Simulation summary

formula & symmetry & system & functional & remark & result \\
\hline
WCoNi2Ge2 & P4mm & in the unit cell of WPdNi2Ge2 & optPBE-vdW & - & electronic DOS in a window of about ±0.2 eV centered on the Fermi energy 1.151 states/eV per atom; DOS spin polarization near E_F -33.07 %; maximum atom-resolved spin moment 1.053 μB \\
TiCo2CuAl2 & Amm2 & - & MS-B86bl & doubtful: it includes the strain energy of another functional's geometry & formation energy per atom -0.4 eV/atom \\